{"formula": "K2BaSbH", "sg": "P4/mmm", "xc": "r2SCAN+rVV10", "minimum potassium–hydrogen bond distance d_min [Å]": 2.60, "minimum barium–hydrogen bond distance d_min [Å]": 2.84, "minimum barium–antimony bond distance d_min [Å]": 3.67}
{"formula": "Ru2ZrGa", "sg": "P4/mmm", "xc": "r2SCAN", "minimum ruthenium–gallium bond distance d_min [Å]": 2.66, "minimum ruthenium–zirconium bond distance d_min [Å]": 2.78}
{"formula": "YMg2Ge", "sg": "P4/mmm", "xc": "r2SCAN", "Mg–Mg nearest-neighbor distance [Å]": 3.05, "minimum yttrium–germanium bond distance d_min [Å]": 3.05}
{"formula": "Zr5Ru4Zn", "sg": "P4/mmm", "xc": "r2SCAN", "minimum zirconium–ruthenium bond distance d_min [Å]": 2.82, "minimum zirconium–zinc bond distance d_min [Å]": 2.87}
{"formula": "VNi3Ir", "sg": "Cm", "xc": "r2SCAN", "Ni–Ni nearest-neighbor distance [Å]": 2.49, "minimum vanadium–nickel bond distance d_min [Å]": 2.50, "minimum vanadium–iridium bond distance d_min [Å]": 2.51}
{"formula": "PrFe2Ga8", "sg": "Pbam", "xc": "r2SCAN", "minimum iron–gallium bond distance d_min [Å]": 2.33, "Ga–Ga nearest-neighbor distance [Å]": 2.63, "minimum praseodymium–gallium bond distance d_min [Å]": 3.11}
{"formula": "MgNi3In2", "sg": "P6/mmm", "xc": "r2SCAN", "minimum magnesium–nickel bond distance d_min [Å]": 2.60, "Ni–Ni nearest-neighbor distance [Å]": 2.60, "minimum nickel–indium bond distance d_min [Å]": 2.61}
{"formula": "CsK2TaO4", "sg": "I-42m", "xc": "r2SCAN", "minimum tantalum–oxygen bond distance d_min [Å]": 1.86, "minimum potassium–oxygen bond distance d_min [Å]": 2.62, "minimum cesium–oxygen bond distance d_min [Å]": 3.26}
{"formula": "La4PtAg3", "sg": "P4/mmm", "xc": "r2SCAN", "minimum lanthanum–platinum bond distance d_min [Å]": 3.16, "minimum lanthanum–silver bond distance d_min [Å]": 3.26}
{"formula": "Cs2RbPbBr5", "sg": "Immm", "xc": "r2SCAN+rVV10", "minimum lead–bromine bond distance d_min [Å]": 2.86, "minimum cesium–bromine bond distance d_min [Å]": 3.52, "minimum rubidium–bromine bond distance d_min [Å]": 4.02}
{"formula": "NaTiO2", "sg": "C2/m", "xc": "r2SCAN+U", "minimum titanium–oxygen bond distance d_min [Å]": 2.03, "minimum sodium–oxygen bond distance d_min [Å]": 2.39}
{"formula": "C6H11N15O6", "sg": "P-1", "xc": "r2SCAN+rVV10", "minimum hydrogen–nitrogen bond distance d_min [Å]": 1.01, "minimum oxygen–nitrogen bond distance d_min [Å]": 1.23, "minimum carbon–nitrogen bond distance d_min [Å]": 1.31, "N–N nearest-neighbor distance [Å]": 1.33, "C–C nearest-neighbor distance [Å]": 1.39}
{"formula": "NiSc2NpO8", "sg": "C2/m", "xc": "r2SCAN+U", "minimum nickel–oxygen bond distance d_min [Å]": 1.87, "minimum neptunium–oxygen bond distance d_min [Å]": 1.89, "minimum scandium–oxygen bond distance d_min [Å]": 2.02}
{"formula": "CaRuIrGa2", "sg": "P4/nmm", "xc": "r2SCAN", "minimum iridium–gallium bond distance d_min [Å]": 2.49, "minimum ruthenium–gallium bond distance d_min [Å]": 2.53, "minimum calcium–gallium bond distance d_min [Å]": 3.13}
{"formula": "Y3ScO", "sg": "Pm-3m", "xc": "r2SCAN", "minimum yttrium–oxygen bond distance d_min [Å]": 2.45, "minimum yttrium–scandium bond distance d_min [Å]": 3.46}
{"formula": "Ni2Pd5Al", "sg": "Pbam", "xc": "r2SCAN", "minimum palladium–aluminum bond distance d_min [Å]": 2.52, "minimum nickel–palladium bond distance d_min [Å]": 2.58}